When thortveitite-type cadmium pyroarsenate (-0.75% biaxial strain parallel to (001)) is calculated with GGA-PBE, the longest distance from O to its first shell of neighbours is 1.761 Å and the strain normal to the (001) plane is 0.925 %.

When CdGeO7SiSn (P1) (+1.2% uniaxial deformation along [010]) is calculated with r²SCAN, the longest distance from O to its first shell of neighbours is 1.766 Å and the mean transverse strain is -0.443 %.

We ran GGA-PBEsol on BaCaTi2O6 (Imm2) (-1% biaxial strain in the (001) plane) and found that its longest distance from O to its first shell of neighbours is 1.952 Å and its strain normal to the (001) plane is 0.752 %.

When Ge3O8Sn (Immm) (-1.2% uniaxial deformation along [010]) is calculated with GGA-PBEsol, the longest distance from O to its first shell of neighbours is 2.027 Å and the mean transverse strain is 0.172 %.

We ran r²SCAN on Ag3VO4 (C2/c) (-1.5% biaxial strain in the (001) plane) and found that its longest distance from O to its first shell of neighbours is 1.734 Å and its strain normal to the (001) plane is 1.727 %.

We ran GGA-PBEsol on IrMoO5 (Amm2) (-1.6% biaxial strain parallel to (001)) and found that its longest distance from O to its first shell of neighbours is 2.076 Å and its strain normal to the (001) plane is 0.734 %.

When BiMo2O6Tl (Pmm2) (+3% biaxial strain parallel to (100)) is calculated with r2SCAN+rVV10, the longest distance from O to its first shell of neighbours is 2.257 Å and the strain normal to the (100) plane is -2.512 %.

When SnGeSi2O8 (P1) is calculated with GGA-PBEsol, the longest distance from O to its first shell of neighbours is 1.965 Å.

When titanium orthosilicate (P2) (-0.5% biaxial strain parallel to (001)) is calculated with GGA-PBEsol, the longest distance from O to its first shell of neighbours is 1.813 Å.

When güggenite (Cu2MgO3) (+3% biaxial strain parallel to (001)) is calculated with GGA-PBEsol, the longest distance from O to its first shell of neighbours is 2.133 Å and the strain normal to the (001) plane is -2.481 %.

When Mg2O5Zn3 (Cm) (+2.4% biaxial strain parallel to (001)) is calculated with r²SCAN, the longest distance from O to its first shell of neighbours is 1.996 Å and the strain normal to the (001) plane is -3.310 %.

We ran GGA-PBE on NiSnNb2O8 (C2/m) (-1% biaxial strain in the (001) plane) and found that its longest distance from O to its first shell of neighbours is 2.141 Å and its strain normal to the (001) plane is 0.665 %.

When Hf3O8Si (P2/m) (at p = 8 GPa) is calculated with GGA-PBEsol, the longest distance from O to its first shell of neighbours is 2.074 Å and the change in volume is -3.194 %.

We ran GGA-PBEsol on SrPbSiGeO6 (Pmmm) (-1.5% biaxial strain in the (001) plane) and found that its longest distance from O to its first shell of neighbours is 1.922 Å and its strain normal to the (001) plane is 0.745 %.

We ran GGA-PBEsol on monoclinic hafnia (-1% biaxial strain parallel to (010)) and found that its longest distance from O to its first shell of neighbours is 2.214 Å and its strain normal to the (010) plane is 0.759 %.

We ran GGA-PBEsol on HfO8SrTa2 (Cm) (-0.75% biaxial strain parallel to (001)) and found that its longest distance from O to its first shell of neighbours is 2.098 Å and its strain normal to the (001) plane is 0.006 %.

We ran GGA-PBE on sinoite (disilicon dinitride oxide) and found that its longest distance from O to its first shell of neighbours is 1.639 Å.

We ran GGA-PBEsol on O6PbSrZr2 (Pmm2) (+1% uniaxial deformation along [010]) and found that its longest distance from O to its first shell of neighbours is 2.214 Å and its mean transverse strain is -0.271 %.

When silicon dioxide (Fddd) (+3.6% uniaxial deformation along [001]) is calculated with GGA-PBEsol, the longest distance from O to its first shell of neighbours is 1.630 Å and the mean transverse strain is -1.456 %.

When RbOH (P21/m) (-0.8% biaxial strain in the (001) plane) is calculated with GGA-PBE, the longest distance from O to its first shell of neighbours is 0.973 Å.

When O9Pb3TiZr2 (Pm) (+1% biaxial strain parallel to (001)) is calculated with GGA-PBEsol, the longest distance from O to its first shell of neighbours is 2.288 Å and the strain normal to the (001) plane is -0.997 %.

We ran PBE+D3(BJ) on SiCO4 (Cmmm) (at 8 GPa) and found that its longest distance from O to its first shell of neighbours is 1.675 Å and its change in volume is -8.629 %.

When NbO8Ti2W (P2/m) (-2% biaxial strain parallel to (010)) is calculated with GGA-PBEsol, the longest distance from O to its first shell of neighbours is 2.024 Å and the strain normal to the (010) plane is 1.962 %.

We ran GGA-PBEsol on O4SiSn (P2) (+1% biaxial strain parallel to (001)) and found that its longest distance from O to its first shell of neighbours is 1.940 Å and its strain normal to the (001) plane is -0.486 %.